Calculated properties

| compound | space group | system | theory | remark | result |
|---|---|---|---|---|---|
| cubic SrTiO3 | Pm-3m | Li on Sr's site, in the growth that favours it most, with chemical potentials relative to the elements of -3.05 eV for Li and -6.09 eV for Sr | r2SCAN with HSE06 band edges | not checked against measurements | formation energy with Fermi level at valence band top (charge +1) 1.67 eV; formation energy with Fermi level at valence band top (charge -1) 2.78 eV; formation energy with Fermi level in mid gap 1.11 eV |
| α-cristobalite SiO2(101) with 4.9 single silanols per nm² | - | etch step (*O)3SiF + HBr(g) → (*O)2SiBrF + *OH (HBr breaking the Si-O back bond), 1.63 nm² cell | transition-state theory on RPBE//r2SCAN+rVV10 | r2SCAN+rVV10 missed its lab check on barriers | log10 of the rate of crossing the barrier in s⁻¹ (from the gas at 1 Torr, per free site, 25 °C) -23.8; log10 of the rate of crossing the barrier in s⁻¹ (from the gas at 1 Torr, per free site, 250 °C) -12.7; log10 of the rate of crossing the barrier in s⁻¹ (from the gas at 1 Torr, per free site, 600 °C) -6.7 |
| Mo(110) with 3.6 Cl/nm² on the terrace | - | etch step *MoO2 + *Cl → MoO2Cl(g) (the Mo is an adatom, and takes Cl from the terrace), 1.12 nm² cell | RPBE//r2SCAN+rVV10 | not checked against measurements; a higher saddle may lie on the way; the open-shell product is less sure | overall barrier (largest rise from any state to a later one, desorption included) 3.69 eV |
| wurtzite AlN containing 33.3 at.% scandium relative to total cations | - | (0001) film at -1% biaxial strain, one quasi-random Al32Sc16N48 cell | r2SCAN+rVV10 | this method missed its lab check | optical permittivity perpendicular to c 4.95; optical permittivity along c 5.18 |
| hydroxylated m-ZrO2(-111) with 4.5 bridging OH groups per nm² | - | reaction O-H* + (O)2Zr(NMe2)2* → (O)3Zr(NMe2)* + HNMe2 (later ligand exchange; following O-H* + Zr(NMe2)4 → O-Zr(NMe2)3* + HNMe2 and then O-H* + O-Zr(NMe2)3* → (O)2Zr(NMe2)2* + HNMe2; the grafted Zr is bonded to four O of the surface), 1.33 nm² cell | ωB97M-V//r2SCAN+rVV10 | not checked against measurements; may be largely strain | desorption energy of the gaseous product 1.70 eV |
| monoclinic HfO2 | - | Ru_{i}, with the pure elements as reservoirs | hybrid DFT (HSE06) | a lower state may be missing; a hybrid suits this metal reservoir poorly; not checked against measurements | formation energy with Fermi level at valence band top (charge 0) 4.87 eV; formation energy with Fermi level at valence band top (charge -2) 14.67 eV |
| extra indium atom in amorphous SiOₓ where x = 1.5 | - | charge +1, mean over cells | DFT (r2SCAN) | not checked against measurements; the glass is a bond-switching model | barrier to migrate 10 Å from its lowest site 1.42 eV |
| amorphous 1:2:1 indium-gallium-zinc oxide | - | Ga atom (bonded to 4 O; 3.64 Å from the defect) at interstitial H (charge +1; as a hydroxyl; nearest metals In at 2.7 Å, Ga at 2.9 Å, In at 2.9 Å, Ga at 3.2 Å and Ga at 3.3 Å) | HSE06 on r2SCAN geometries | such values missed their lab check; a learned potential made the glass; includes a lasting rearrangement of the glass | quadrupole coupling C_Q of ⁷¹Ga -21.4 MHz |
| gas-phase dissociation PtMe2(cod)⁺ → PtMe2 + cod⁺ | - | cod: 1,5-cyclooctadiene | ωB97M-V//ωB97X-D3(BJ) | not checked against measurements | dissociation energy at 0 K 3.48 eV |
| In-Zn-O in the amorphous phase (In:Zn at. ratio 1:1) | - | In atom (bonded to 6 O; to 5 O without the defect; 3.82 Å from the defect) at an O vacancy (charge +2; the missing O was bonded to 3 In and 1 Zn; nearest metals Zn at 2.1 Å, In at 2.2 Å, In at 2.5 Å, In at 2.7 Å and Zn at 3.4 Å) | LAK on r2SCAN geometries | such values missed their lab check, which had only other elements; a learned potential made the glass | quadrupole coupling C_Q of ¹¹⁵In -291 MHz |
| the aqueous oxidation of the Ge-Ge bond of GeH(SiH3)2-GeH3 (a cluster model of SiGe) by peracetic acid | - | 3 further explicit waters, etchant at 1 mol/L, one-step oxidation | ωB97M-V/SMD//B3LYP-D4 | this method missed its lab check | electronic energy of the reactant complex relative to the separated reactants -34.7 kJ/mol; electronic energy of the product complex relative to the separated reactants -383.3 kJ/mol |
| (010) facet of beta-phase Ga2O3 hydroxylated to 5.8 terminal and 5.8 bridging OH sites per nm² | - | band of the bend of OH bonded to two Ga (mixed with the bend of OH bonded to Ga; the 4th highest in wavenumber of 6 such; 2 modes per cell), 1.4 nm² cell | r2SCAN+rVV10 | such values missed their lab check in r2SCAN+rVV10; noisy force constants | harmonic wavenumber (intensity-weighted mean) 1034 cm-1; harmonic wavenumber with D in place of H 760 cm-1 |
| Ir(111)-(2×2)-O (θ = 1/4, fcc sites) | - | N atom (bonded to H and 2 Si; donating an H bond to O) of intact adsorbed SiMe3(NHSiMe3), coverage 0.98 per nm² | PBEsol ΔSCF on r2SCAN+rVV10 geometries | its lab check passed, but had no case like this | core-level N 1s binding energy (from the Fermi level, calibrated to one measured line) 396.90 eV |
| near-interface Ge DB (three O back bonds) in nitrided GeO2 on Ge(001) | - | 5.1 Å into the amorphous GeO2 from interface 1, total charge 0, reaction: Ge• + H2 → Ge-H + H | RPBE | one path at one site in one model; a doubtful saddle; no saddle lies above both ends; not checked against measurements | energy of the transition state relative to the neutral dangling bond alone and H2 in the gas 1.56 eV |
| N at the Ir(111)/N-terminated TiN(111) coincidence interface | - | one solute atom per 1.02 nm², matched at 16:13 surface cells, rotated by 13.9°, TiN strained by 0.8% and 0.8% | RPBE | the same calculation in r2SCAN missed its lab check; an idealized interface, with no sites tried inside the TiN | Rice-Wang change in the work of separation per solute atom (negative if embrittling) (solute on the Ir fracture surface) -2.34 eV |
| Si(001)-(2×1) with all other surface sites capped by H | - | reaction Ge2H6(g) → Ge2H5* + H* (dissociative adsorption) at neighbouring atoms of two dimers in one row (bare Si and bare Si), 2.36 nm² cell | rev-vdW-DF2//r2SCAN+rVV10 | r2SCAN+rVV10 missed its lab check on barriers; the saddle may be that of another motion | activation barrier (from the adsorbed state) -0.12 eV; transition-state energy (relative to the separated reactants) -0.57 eV; reverse barrier 2.15 eV; overall barrier (largest rise from any state to a later one) 0.00 eV |
| a shorted capacitor of polar (Pca21) Hf0.5Zr0.5O2 (001) between N-ended TaN(111) electrodes | - | 8 cation planes thick, ordered alloy, rock-salt TaN strained to fit the film, abrupt single-domain model, polarization counted from cubic fluorite, polarity named as it started, at the interface that the polarization points toward | r2SCAN+rVV10 | not checked against measurements; the film didn't stay uniform, so its phase and any polarization are only the starting ones; an electrode reconstructed; the film reconstructed here | distance from the film's outermost cations to the electrode's first plane 1.88 Å; buckling of the electrode's first plane 0.35 Å; Bader charge of the nearer half of the electrode -3.94 e/nm²; mean Bader charge of the film's outermost O -1.27 e; greatest height of the film's O beyond its outermost cations 0.23 Å |
| non-crystalline Si3N4 with 4.3 surface NH2 and 4.3 surface NH per square nanometer | - | reaction Ru(cymene)(chd) → Ru(cymene)* + chd (Ru(cymene)(chd) = (1,3-cyclohexadiene)(p-cymene)ruthenium), 1.16 nm² cell, gas at 10 Pa | transition-state theory on r2SCAN+rVV10 | this method missed its lab check on sticking probabilities; a lower path may exist; its edge-sharing tetrahedra may be unusually reactive; one patch of a glass that a learned potential made; the slab has a lower form; with estimated vibrations | log10 of the net rate per site in s⁻¹, ignoring competing reactions (150 °C) -28.6; log10 of the net rate per site in s⁻¹, ignoring competing reactions (250 °C) -23.2; log10 of the net rate per site in s⁻¹, ignoring competing reactions (350 °C) -19.5; log10 of the net rate per site in s⁻¹, ignoring competing reactions (450 °C) -16.8 |
| 2H-MoS2 | - | Cl_{S}-H_{i} pair, 2H polytype, at the measured lattice, charge 0, Cs symmetry | hybrid DFT (HSE06) | - | bond length H-Mo (at the defect) 1.611 Å |
| Σ21 (4-21)[11-2] symmetric tilt grain boundary in rock-salt TaC | - | - | RPBE | not checked against measurements | grain boundary energy 2.404 J/m² |
| amorphous 2:3:1 indium-gallium-zinc oxide | - | O atom (bonded to 1 In, 1 Ga and 2 Zn; to 1 In, 1 Ga and 1 Zn without the defect; 2.85 Å from the defect) at an O vacancy (charge +2; the missing O was bonded to 2 Ga and 1 Zn; nearest metals Zn at 1.6 Å, Ga at 2.4 Å, Ga at 2.7 Å, Zn at 3.5 Å and Ga at 3.5 Å) | LAK on r2SCAN geometries | such values missed their lab check; a learned potential made the glass | quadrupole coupling C_Q of ¹⁷O -1.34 MHz |
| clean (110) surface of molybdenum in comparison with amorphous SiO2 bearing 4.1 OH per square nanometer | - | initial uptake of dicarbonyl(methylcyclopentadienyl)(nitrosyl)molybdenum after the inhibitor acetylacetone (enol) (100 Pa; a layer with a one-molecule gap in each cell wherever it stays), precursor at 10 Pa | transition-state theory on optB88-vdW//r2SCAN+rVV10 (no better than guessing on published processes) | r2SCAN+rVV10 missed its lab check on sticking probabilities; first steps on ideal surfaces, not a film's selectivity; one patch of a glass that a learned potential made; the slab has a lower form; this approach missed its lab check on selectivity; uptake on Mo(110) may be too high | log10 of the uptake rate on Mo(110) over that on SiO2 (250 °C) 9.9; log10 of the uptake rate on Mo(110) over that on SiO2 (350 °C) 9.1 |
| amorphous InGaZnO4 (a-InGaZnO4) | - | O atom (bonded to 2 Ga and 1 Zn; 3.38 Å from the defect) at interstitial H (charge +1; as a hydroxyl; nearest metals Ga at 2.4 Å, In at 2.6 Å, Ga at 2.8 Å, Ga at 2.9 Å and Zn at 3.0 Å) | DFT (r2SCAN) | not checked against measurements; a learned potential made the glass; includes a lasting rearrangement of the glass; without the cell's charged background, about 0.2 eV higher per unit of positive charge; with the core hole its sign may differ | initial-state O 1s binding-energy shift (relative to its element's mean in the defect-free film) -0.08 eV; initial-state O 1s binding-energy shift (relative to the same atom without the defect) -0.34 eV |
| otherwise H-covered 4H-SiC(000-1) | - | reaction SiH2Cl* + H* → SiH2* + HCl(g) (elimination from an adsorbed fragment; the group's Cl leaves with the other site's H, and its Si atom bonds to that site) at two neighbouring top atoms (C-SiH2Cl and C-H), 0.98 nm² cell | HSE06-D3(BJ)//r2SCAN+rVV10 | its k-points omit Γ, so the gap may be too wide | calculated gap of the thin slab with its surface states (before the step) 3.81 eV; highest occupied level of the slab (before the step, relative to vacuum) -5.21 eV; lowest unoccupied level of the slab (before the step, relative to vacuum) -1.39 eV; calculated gap of the thin slab with its surface states (at the transition state) 3.53 eV; calculated gap of the thin slab with its surface states (after the step, with any gaseous product gone) 3.79 eV; highest occupied level of the slab (after the step, with any gaseous product gone, relative to vacuum) -4.89 eV |